DFT results

Crystal, Symmetry, System, Theory, Remark, E_f [eV]
Ni3S4, I41/amd, "neutral Ni vacancy (4-fold site), 28-atom cell, Ni-rich", MACE-MPA-0 (machine-learned potential), -, 1.24
PdNi2, P-3m1, "neutral Pd_Ni, Ni-rich case, periodic cell with 27 atoms", DFT (PBEsol), -, -0.27
Pt7Au, Fm-3m, "neutral Pt vacancy (next to 12 Pt), 32-atom cell, Au-rich", PET-OMat-S (machine-learned potential), -, 1.22
SnSi9, Cm, "neutral Si vacancy (site 8 of 9), 30-atom cell, Sn-rich", DFT (PBE), -, 3.60
ordered Ta0.4Nb0.6N, P-6m2, "neutral v_N (site 1 of 3), 40-atom cell, chemical potentials of the pure elements", r2SCAN meta-GGA, -, 5.06
KMo2AgC2, P-6m2, "neutral v_Mo, 24-atom cell, chemical potentials of the pure elements", SevenNet-0 (machine-learned potential), -, 2.69
Al4SbPAs2, Pm, "neutral As_P, 32-atom cell, chemical potentials of the pure elements", vdW-DF-C09, doubtful: it includes the strain energy of another functional's geometry, 0.15
CSi4, C2/m, "neutral C_Si (site 2 of 4), Si-rich case, periodic cell with 30 atoms", MACE-MPA-0 (machine-learned potential), -, -1.02
thenardite (Na2SO4), Fddd, "neutral Na interstitial, 42-atom cell, from the pure elements", r2SCAN+D4, -, 3.40
novgorodovaite (CaCH2O3Cl), -, "neutral v_Cl, 32-atom cell, chemical potentials of the pure elements", MACE-MPA-0 (machine-learned potential), -, 2.12
TiHfCN, R-3m, "neutral N_C, 32-atom cell, chemical potentials of the pure elements", r2SCAN meta-GGA, doubtful: it includes the strain energy of another functional's geometry, -1.88
HfZrTi2O8, Pmm2, "neutral Zr_i, 24-atom cell, chemical potentials of the pure elements", r2SCAN meta-GGA, -, 1.78
L12 Pd3Pt, Pm-3m, "neutral Pd-on-Pt antisite, 32-atom cell, Pd-rich", vdW-DF-cx, doubtful: it includes the strain energy of another functional's geometry, 0.01
IrPtPd2Si4, Pm, "neutral v_Ir, 32-atom cell, chemical potentials of the pure elements", r2SCAN meta-GGA, -, 2.59
LuBi2O4Cl, P4/mmm, "neutral v_Cl, 32-atom cell, chemical potentials of the pure elements", DFT (PBE), -, 3.06
Ir2AgCu2Al5, Cm, "neutral v_Al (next to 2 Ag, 2 Al, 3 Cu and 3 Ir), 30-atom cell, chemical potentials of the pure elements", r2SCAN meta-GGA, doubtful: it includes the strain energy of another functional's geometry, 2.25
WNbS2Se2, P3m1, "neutral Li_i, 24-atom cell, chemical potentials of the pure elements", PET-OMAD-S (machine-learned potential), doubtful: it includes the strain energy of another functional's geometry, -1.88
Sr2TlAsI2, P-6m2, "neutral v_As, +0.75% biaxial strain in the (0001) plane of the ordered structure, 24-atom supercell, referenced to the pure elements", DFT (PBE), -, 2.08
ordered Si2.5Ge0.5C2, Cm, "neutral v_C (site 3 of 4), 30-atom cell, chemical potentials of the pure elements", vdW-DF2, doubtful: it includes the strain energy of another functional's geometry, 2.47
TaMoSe3Te, P3m1, "neutral Cu interstitial, 24-atom cell, from the pure elements", DFT-LDA, doubtful: it includes the strain energy of another functional's geometry, 0.81
ordered PbS0.8Se0.2, C2/m, "neutral v_Pb (next to 4 S and 2 Se), 30-atom cell, chemical potentials of the pure elements", PET-OMat-S (machine-learned potential), -, 1.86
CdInGaO4, Imma, "neutral In vacancy, 28-atom cell, from the pure elements", PBE+D3(BJ), doubtful: it includes the strain energy of another functional's geometry, 8.47
MoSeTe, P-6m2, "neutral v_Mo (next to 6 Te), 24-atom cell, chemical potentials of the pure elements", DFT-LDA, doubtful: it includes the strain energy of another functional's geometry, 3.10
cristobalite-type germanium oxide, P4_12_12, "neutral O_i, Ge-rich case, periodic cell with 24 atoms", r2SCAN meta-GGA, doubtful: it includes the strain energy of another functional's geometry, 4.28